Compound	System	Functional	Remark	Quadrupole coupling C_Q of ¹⁷O [MHz]
a-InGaZnO4 obtained at a quenching rate of 270 K ps⁻¹	O atom (bonded to 1 Ga and 3 Zn; 3.68 Å from the defect) at interstitial H (charge +1; as a hydroxyl; nearest metals Ga at 2.5 Å, Ga at 2.6 Å, Ga at 2.7 Å, In at 2.8 Å and Zn at 2.8 Å)	HSE06 on r²SCAN geometries	such values missed their lab check; a learned potential made the glass	2.59